First-principles data

MgV2O4 [I4_1/a, no. 88] by r2SCAN+U -> bulk modulus 176 GPa
Ba6La3Cu6Ta3O25 [Pmmm] by r2SCAN -> maximum local moment m_max 0.56 μB, magnetization 0.00 T, absolute value of the spin polarization at EF 0.00 %, energy advantage of parallel spin alignment over the best alternative arrangement -57 meV per magnetic atom
La6Cu7ScO14 [R-3] by r2SCANh -> ΔEf -2.53 eV atom⁻¹
Ge3Ir2S3(02-21) surface [R-3, no. 148] by r2SCAN -> specific surface energy 0.96 J m⁻²
ordered MgTe0.25Se0.75 [I-42m, no. 121], Li(Mg) defect by r2SCAN+rVV10, against HSE06's band edges -> acceptor level above the VBM 1.27 eV, ionisation energy of the defect's deepest level with respect to the closer band edge 1.27 eV, acceptor PL peak energy 1.41 eV, defect capture barrier Eb (classical) 0.78 eV
Ba2Sr2CuAsS3 [P63/mmc] by r2SCAN -> bulk modulus 52 GPa
Ni3Si2 [R-3m, no. 166] by r2SCAN -> magnetization M 0.00 Bohr magnetons per atom
ordered In2Se1.5S1.5 [P3m1, no. 156] by r2SCAN+rVV10 -> density 5.11 g/cm³, E_hull (compound itself excluded from the hull) 16 meV per atom, atomisation energy per atom 3.50 eV atom⁻¹
K7AsS2 [Imma], (001) surface by HSE06, as a correction to r2SCAN+rVV10 (remark: about 0.8 eV less on a face of like energy; the crystal distorts in a learned potential) -> ionization energy (HSE06) 2.76 eV, HSE06 electron affinity of the most stable surface 1.77 eV
Ti6TaZn3Ga18 [R-3, no. 148] by r2SCAN -> density 7.50 g/cm³, E_hull (compound itself excluded from the hull) 56 meV per atom, atomisation energy per atom 3.59 eV atom⁻¹, DOS(EF) 0.42 per eV per atom
SrLa2IrO6 [P2_1/c, no. 14] by HSE06 -> calculated minimum direct band gap 1.62 eV
PtAuGaSi [Pmn21] by r2SCAN -> calculated bandgap 0.00 eV
Sc4Pt12B [Im-3m, no. 229] by r2SCAN -> bulk modulus 219 GPa
Ti4Ta7WRe3Al [Fm-3m, no. 225] by PBEsol -> magnetization M 0.00 Bohr magnetons per atom
Ca3LaSb3 [R-3, no. 148] by HSE06 -> calculated bandgap 0.71 eV
Ag3Ga3W2O12 [Ia-3d, no. 230] by r2SCAN -> bulk modulus 118 GPa
La2Ir [R-3m, no. 166] by r2SCAN (remark: the magnetic order is undecided) -> maximum local moment m_max 0.04 μB, magnetization 0.05 T, absolute value of the spin polarization at EF 0.00 %
Sc7Ta8N16 [R-3m, no. 166] by r2SCAN -> density 9.96 g/cm³, E_hull (compound itself excluded from the hull) 59 meV per atom, atomisation energy per atom 7.18 eV atom⁻¹, DOS(EF) 0.16 per eV per atom
Sc6RuSb2 [P-62m, no. 189] by r2SCAN -> volume 22.3 Å3/atom
ordered In0.8Ga0.2As(11-23) surface [R3m, no. 160] by r2SCAN+rVV10 -> specific surface energy 0.82 J m⁻²
Cu24Al7Sb(010) surface [Imm2, no. 44] by r2SCAN -> specific surface energy 1.39 J m⁻²
β-NaFeO2-type cadmium germanium nitride by HSE06 -> volume 13.1 Å3/atom
Na2BiCu4O8 [Ibam] by r2SCAN -> energy advantage of parallel spin alignment over the best alternative arrangement -5 meV per magnetic atom
W3Sb2O12 [R32] by r2SCAN+U+rVV10 -> magnetization M 0.00 Bohr magnetons per atom